First-principles data

r²SCAN+SOC predicts that the Mo (110) surface (6.7-Å-thick slab) (remark: doubtful: it includes the strain energy of another functional's geometry) has a surface energy per unit area of 3.16 J/m2. Experiment gives Mo (bcc, Im-3m) a mean surface energy of 2.2 J/m².
SevenNet-0+D3(BJ) (machine-learned potential) gives the tetragonal Rb3PtO2 (100) surface (P42/mnm) (9.7-Å-thick slab) a surface energy per unit area of 0.44 J/m2.
DFT (PBE) predicts that the trigonal Ag2CuIn (11-20) surface (P3m1) (8.9-Å-thick slab) (remark: doubtful: it includes the strain energy of another functional's geometry) has a surface energy per unit area of 0.46 J/m2.
DFT (PBE) predicts that the cubic LiAg2Ge (110) surface (Fm-3m) (4.5-Å-thick slab) has a surface energy per unit area of 0.61 J/m2.
AM05 gives the cubic PdAl2 (111) surface (Fm-3m) (6.9-Å-thick slab) (remark: doubtful: it includes the strain energy of another functional's geometry) a surface energy per unit area of 1.32 J/m2.
DFT (PBE) gives the (110) surface of B2 CoAl (Pm-3m) (10.0 Å film) (remark: doubtful: it includes the strain energy of another functional's geometry) a surface energy per unit area of 2.16 J/m2.
DFT (PBEsol) predicts that the monoclinic Ca4CTeI2 (010) surface (C2/m) (8.3-Å-thick slab) (remark: doubtful: it includes the strain energy of another functional's geometry) has a surface energy per unit area of 0.54 J/m2.
DFT-LDA gives the Al (110) surface (8.5-Å-thick slab) (remark: doubtful: it includes the strain energy of another functional's geometry) a surface energy per unit area of 1.19 J/m2. In the lab, Al (fcc, Fm-3m) shows a mean surface energy of 1.169 J/m² (polycrystal, ultrasonic measurement).
rigid-ion Morse (force field) predicts that the (0001) surface of alpha-quartz GeO2 (P3121) (5.7 Å film) has a surface energy per unit area of 2.29 J/m2.
DFT (PBEsol) gives the (100) surface of SrHBr (P4/nmm) (10.5 Å film) a surface energy per unit area of 0.51 J/m2.
DFT (PBEsol) gives the orthorhombic Cd3SSeTe (100) surface (Imm2) (6.6-Å-thick slab) (remark: doubtful: it includes the strain energy of another functional's geometry) a surface energy per unit area of 0.34 J/m2.
DFT-LDA predicts that the FeSi-type RuSi (001) surface (P213) (9.5-Å-thick slab) (remark: doubtful: it includes the strain energy of another functional's geometry) has a surface energy per unit area of 2.53 J/m2.
r2SCAN meta-GGA gives the (001) surface of TiNiGe (Pnma) (10.5 Å film) (remark: doubtful: it includes the strain energy of another functional's geometry) a surface energy per unit area of 2.51 J/m2.
r²SCAN+SOC predicts that the hexagonal ThCd3 (0001) surface (P63/mmc) (4.9-Å-thick slab) (remark: doubtful: it includes the strain energy of another functional's geometry) has a surface energy per unit area of 0.95 J/m2.
DFT (PBEsol) gives the orthorhombic Ti2N2O (110) surface (Cmc21) (10.3-Å-thick slab) a surface energy per unit area of 1.21 J/m2.
CHGNet 0.3.0 (machine-learned potential) gives the hexagonal GdH3O3 (0001) surface (9.1-Å-thick slab) a surface energy per unit area of 0.45 J/m2.
vdW-DF-cx predicts that the K2NiF4-type Ba2ZrO4 (001) surface (13.4-Å-thick slab) (remark: doubtful: it includes the strain energy of another functional's geometry) has a surface energy per unit area of 0.78 J/m2.
PET-OMat-S (machine-learned potential) predicts that the (11-20) surface of TiAlN2 (P3m1) (6.3 Å film) has a surface energy per unit area of 1.62 J/m2.
DFT-LDA predicts that the (100) surface of NaZnSb (P4/nmm) (8.8 Å film) has a surface energy per unit area of 0.57 J/m2.
optB86b-vdW+U gives the orthorhombic TiNbO4 (100) surface (Cmmm) (9.9-Å-thick slab) (remark: doubtful: it includes the strain energy of another functional's geometry) a surface energy per unit area of 1.20 J/m2.
WC predicts that the orthorhombic LaScO3 (001) surface (Pnma) (11.3-Å-thick slab) (remark: doubtful: it includes the strain energy of another functional's geometry) has a surface energy per unit area of 1.31 J/m2.
DFT (PBEsol) gives the trigonal SnO2 (0001) surface (P3221) (6.3-Å-thick slab) a surface energy per unit area of 0.84 J/m2.
DFT (PBEsol) predicts that the Ni (110) surface (8.7-Å-thick slab) (remark: doubtful: it includes the strain energy of another functional's geometry) has a surface energy per unit area of 3.14 J/m2. When Ni (Fm-3m) is measured, the mean surface energy is 1.94 J/m² (at melting point, in vacuum, zero creep).
r2SCAN meta-GGA gives the tetragonal PNbS4 (100) surface (I-4) (11.3-Å-thick slab) (remark: doubtful: the cells may differ in a second way, such as a distortion that only some of them made, so their differences needn't come from the stated change) a surface energy per unit area of -0.12 J/m2.
DFT (PBE) predicts that the (010) surface of In3PAsSb (Imm2) (8.9 Å film) has a surface energy per unit area of 0.40 J/m2.
SCAN gives the orthorhombic B3NP2 (100) surface (Imm2) (6.0-Å-thick slab) (remark: doubtful: it includes the strain energy of another functional's geometry) a surface energy per unit area of 1.28 J/m2.
revPBE gives the monoclinic NaBiO2 (001) surface (C2/c) (7.2-Å-thick slab) a surface energy per unit area of 0.31 J/m2.
DFT-LDA gives the tetragonal LaPd2Sb2 (100) surface (P4/nmm) (9.2-Å-thick slab) a surface energy per unit area of 0.96 J/m2.
r2SCAN meta-GGA gives the hexagonal GeSb2Te4 (10-11) surface (3.7-Å-thick slab) (remark: doubtful: it includes the strain energy of another functional's geometry) a surface energy per unit area of 0.34 J/m2.
LAK gives the (110) surface of AlN (Fm-3m) (21.5 Å film) (remark: doubtful: it includes the strain energy of another functional's geometry) a surface energy per unit area of 3.43 J/m2.
DFT (PBE) predicts that the rhombohedral PbGeCSi (11-20) surface (R3m) (3.8-Å-thick slab) (remark: doubtful: it includes the strain energy of another functional's geometry) has a surface energy per unit area of 0.73 J/m2.
DFT (PBE) gives the hexagonal ZrTi3 (0001) surface (P63/mmc) (9.4-Å-thick slab) (remark: doubtful: it includes the strain energy of another functional's geometry) a surface energy per unit area of 1.82 J/m2.